r2SCAN shifted to the HSE06 gap gives N$_{8}$Na$_{4}$Nb$_{3}$Ta (R$\bar{3}$m) a zero-frequency electronic refractive index of 2.90, an ion-clamped dielectric constant of 8.38, a refractive index at a wavelength of 589 nm of 3.42, a long-wavelength Δn of 0.723, a birefringence at a wavelength of 589 nm of 1.167 and a direct absorption onset at α = 1 μm⁻¹ of 2.14 eV.

r2SCAN shifted to the HSE06 gap + SOC gives Ca8AuSb5 (I-4) a zero-frequency electronic refractive index of 3.42, an ion-clamped dielectric constant of 11.7, a refractive index at a wavelength of 589 nm of 3.79, a long-wavelength Δn of 0.121, a birefringence at a wavelength of 589 nm of 0.238 and a direct absorption onset at α = 1 μm⁻¹ of 1.08 eV.

r2SCAN+U shifted to the HSE06 gap predicts that As$_{2}$BaCrO$_{8}$ (C2/m) has a zero-frequency electronic refractive index of 1.93, an ion-clamped dielectric constant of 3.73, a refractive index at a wavelength of 589 nm of 2.04, a long-wavelength Δn of 0.179, a birefringence at a wavelength of 589 nm of 0.314 and a direct absorption onset at α = 1 μm⁻¹ of 2.75 eV.

r2SCAN+rVV10 shifted to the HSE06 gap predicts that C$_{20}$H$_{20}$CuN$_{10}$O$_{8}$ (P$\bar{1}$) has a zero-frequency electronic refractive index of 1.72, an ion-clamped dielectric constant of 2.96, a refractive index at a wavelength of 589 nm of 1.75, a long-wavelength Δn of 0.377, a birefringence at a wavelength of 589 nm of 0.409 and an Abbe no. of 31.

r2SCAN+rVV10 shifted to the HSE06 gap predicts that La$_{3}$ScSe$_{6}$ (Pnnm) has a zero-frequency electronic refractive index of 2.84, an ion-clamped dielectric constant of 8.04, a refractive index at a wavelength of 589 nm of 3.15, a long-wavelength Δn of 0.033, a birefringence at a wavelength of 589 nm of 0.032 and a direct absorption onset at α = 1 μm⁻¹ of 1.63 eV.

r2SCAN shifted to the HSE06 gap predicts that α-europium(II) metaborate has a zero-frequency electronic refractive index of 1.72, an ion-clamped dielectric constant of 2.97, a refractive index at a wavelength of 589 nm of 1.77, a long-wavelength Δn of 0.046, a birefringence at a wavelength of 589 nm of 0.028 and a direct absorption onset at α = 1 μm⁻¹ of 3.55 eV.

r2SCAN+rVV10 shifted to the HSE06 gap predicts that zirconium selenite (Zr(SeO$_{3}$)$_{2}$) (P$\bar{3}$m1) has a zero-frequency electronic refractive index of 1.89, an ion-clamped dielectric constant of 3.58, a refractive index at a wavelength of 589 nm of 1.93, a long-wavelength Δn of 0.211, a birefringence at a wavelength of 589 nm of 0.229 and an Abbe no. of 32.

r2SCAN+rVV10 shifted to the HSE06 gap gives BrO$_{2}$PbTl (P2$_{1}$/m) a zero-frequency electronic refractive index of 2.32, an ion-clamped dielectric constant of 5.39, a refractive index at a wavelength of 589 nm of 2.65, a long-wavelength Δn of 0.147, a birefringence at a wavelength of 589 nm of 0.379 and a direct absorption onset at α = 1 μm⁻¹ of 2.11 eV.

r2SCAN+rVV10 shifted to the HSE06 gap predicts that LaNd$_{2}$Te$_{6}$Tl$_{3}$ (C2/m) has a zero-frequency electronic refractive index of 2.94, an ion-clamped dielectric constant of 8.66, a refractive index at a wavelength of 589 nm of 3.41, a long-wavelength Δn of 0.012, a birefringence at a wavelength of 589 nm of 0.002 and a direct absorption onset at α = 1 μm⁻¹ of 2.31 eV.

r2SCAN shifted to the HSE06 gap gives CaO$_{12}$Pt$_{2}$Sr$_{7}$ (R32) a zero-frequency electronic refractive index of 2.02, an ion-clamped dielectric constant of 4.10, a refractive index at a wavelength of 589 nm of 2.07, a long-wavelength Δn of 0.044, a birefringence at a wavelength of 589 nm of 0.048 and an Abbe no. of 28.

r2SCAN+rVV10 shifted to the HSE06 gap gives GdI$_{6}$K$_{2}$Tl (C2) a zero-frequency electronic refractive index of 1.86, an ion-clamped dielectric constant of 3.46, a refractive index at a wavelength of 589 nm of 1.91, a long-wavelength Δn of 0.022, a birefringence at a wavelength of 589 nm of 0.026 and an Abbe no. of 24.

r2SCAN+rVV10 shifted to the HSE06 gap gives AgCsPuSe$_{3}$ (Cmcm) a zero-frequency electronic refractive index of 2.79, an ion-clamped dielectric constant of 7.76, a refractive index at a wavelength of 589 nm of 2.25, a long-wavelength Δn of 0.698, a birefringence at a wavelength of 589 nm of 0.723 and a direct absorption onset at α = 1 μm⁻¹ of 1.29 eV.